Sr4SiTeSe (I212121) was studied in evGW0, where its calculated band gap equals 1.74 eV.
(NH₄)₃CsSn₄Cl₁₂ (#197) was studied in r2SCAN+rVV10, where its calculated band gap equals 2.47 eV.
Cs₂O (cesium oxide) (#194) was studied in HSE06+D3, where its calculated band gap equals 2.34 eV. As measured, Cs2O (R-3m) has a band gap of 2.1 eV (n-type, approximate).
Bi₄MgS₇ (#12) was studied in r2SCAN+rVV10, where its calculated band gap equals 1.48 eV.
Ba4O(O2)3 (I4/mmm) was studied in DD-RSH-CAM with spin-orbit coupling, where its calculated band gap equals 4.63 eV.
Within HSE06, HgTe (Pnnm) is found to have a calculated band gap of 0.83 eV. In experiments on HgTe (F-43m), the band gap is 0.0 eV (300 K).
La₃Nb₃O₁₁ (#48) was studied in HSE06, where its calculated band gap equals 1.13 eV.
β-SeO2 (Pmc21) was studied in an optimally tuned hybrid with spin-orbit coupling, where its calculated band gap equals 5.91 eV.
Within HSE06, NiAs-type magnesium telluride is found to have a calculated band gap of 1.49 eV. In experiments on MgTe (phase not stated), the band gap is 3.5 eV (approximate).
Within HSE06, Y₂AlIrW₂O₁₂ (#4) is found to have a calculated band gap of 2.44 eV.
Within r2SCAN, LiMgZrAl (#216) is found to have a calculated band gap of 0.00 eV.
LiAlSnSiN₄ (#82) was studied in HSE06, where its calculated band gap equals 3.73 eV.
Zr₂VW₂ReO₁₆ (#2) was studied in G0W0 with spin-orbit coupling, where its calculated band gap equals 2.42 eV.
SnNb₂O₆ (tin niobate) (#15) was studied in DD-RSH-CAM with spin-orbit coupling, where its calculated band gap equals 2.82 eV. In experiments on it, the optical gap is 2.3 eV (powder, diffuse reflectance).
Within r2SCAN+rVV10, CsCuZn₁₂Al₂ (#189) is found to have a calculated band gap of 0.00 eV.
Within HSE06, NpB₆O₁₂ (#1) is found to have a calculated band gap of 3.69 eV.
GaSiTe (#186) was studied in HSE06, where its calculated band gap equals 1.27 eV.
SnSi₉ (#4) was studied in r2SCAN, where its calculated band gap equals 0.64 eV.
CuSi₅(P₂O₇)₆ (#2) was studied in HSE06, where its calculated band gap equals 0.75 eV.
TiTaVCo₃Ge₂Bi (#8) was studied in HSE06, where its calculated band gap equals 1.49 eV.
Within G0W0 with spin-orbit coupling, Na2Ca2SiTe (R-3m) is found to have a calculated band gap of 1.73 eV.
K₂MgZn₅O₇ (#31) was studied in HSE06, where its calculated band gap equals 2.75 eV.
TiGeO₄ (#63) was studied in r2SCAN, where its calculated band gap equals 1.91 eV.
GeTeSe (#24) was studied in DD-r2SCANH with spin-orbit coupling, where its calculated band gap equals 1.28 eV.